We ran hybrid DFT (HSE06) on Sc2Pt2Ga3Al (Cm) and found that its N(E) within ~0.2 eV of EF is 0.287 states/eV per atom.
We ran hybrid DFT (HSE06) on Si substituting for As (site 1 of 3) in Pb2As3O6Br (P21/m) (1 in 12) and found that its theoretical widest band gap in the vicinity of the Fermi level is 1.701 eV, its theoretical occupied-unoccupied gap is 1.635 eV and its net spin magnetization integrated over the cell is 1 μ_B.
We ran DFT (r2SCAN) on RbNaMgCdBi2 (Pmm2) and found that its V/N is 34 Å3/atom.
We ran r2SCAN-L on the (001) surface of Al2VO5 (Cmcm) (t_film = 14.3 Å) (remark: doubtful: it includes the strain energy of another functional's geometry) and found that its surface formation energy is 1.1 J m-2.
We ran DFT (r2SCAN) on As replacing Se (AsSe) in PdSe (P42/mmc) (As doping level: 2.78%) and found that its unit-cell parameter a is 3.665 angstrom, its length of lattice vector c is 6.502 angstrom, its average of the 4 shortest interatomic distances from the doping site is 2.394 angstrom and its relative variation of the volume per atom is -0.160 %.
When Ge replacing Si (GeSi) in Co3Si (I4/mcm) (1 of 8 replaced) is calculated with GAM (remark: doubtful: it includes the strain energy of another functional's geometry), the ΔE_sub is 1.4 eV.
We ran DFT-LDA on the (100) surface of NaZnAsO4 (I-4) (t_film = 7.7 Å) (remark: doubtful: it includes the strain energy of another functional's geometry) and found that its surface formation energy is 0.8 J m-2.
We ran DFT (r2SCAN) on LaCoSb2 (P4/nmm) and found that its total magnetic moment per atom is 0.3 μB/atom.
We ran DFT (PBEsol) on the (10-10) surface of PdNi5 (P-3m1) (t_film = 11.0 Å) and found that its N(E) within ~0.2 eV of EF is 1.657 states/eV per atom, its spin polarization near the Fermi level is -76.42 % and its largest local spin magnetic moment μ_spin is 0.829 μ_B.
When a neutral Zr monovacancy (VZr) in K2PtCl6-type Rb2ZrCl6 (supercell of 36 atoms) is calculated with WC, the net spin magnetization integrated over the cell is 4 μ_B and the largest local spin magnetic moment μ_spin is 0.604 μ_B.
We ran DFT (r2SCAN) on the (11-20) surface of HfTi3C2As2 (P3m1) (t_film = 8.0 Å) and found that its N(E) within ~0.2 eV of EF is 0.374 states/eV per atom.
We ran r2SCAN+D3(BJ)-ATM on H replacing O (H_O) (next to 1 V) in cubic ZrV2O7 (Pa-3) (1 of 28 replaced) and found that its net spin magnetization integrated over the cell is 1 μ_B and its largest local spin magnetic moment μ_spin is 0.662 μ_B.